According to HSE06, an Al–vacancy defect pair (Al_La–v_O) in A-type La2O3 (charge +1, spin 1/2, on the O site with 6 La at a mean 2.73 Å, about Cs symmetry, nucleus: La with 6 O at 2.32 to 2.70 Å, 4.15 Å from the atom with the most spin, mean of 2 alike) (remark: the isotropic part lacks core polarization) has a smallest-magnitude principal value of the ¹³⁹La hyperfine tensor of 93.3 MHz, an intermediate-magnitude principal value of the HFC tensor A(¹³⁹La) of 94.5 MHz and a principal ¹³⁹La hyperfine coupling of largest magnitude of 143 MHz.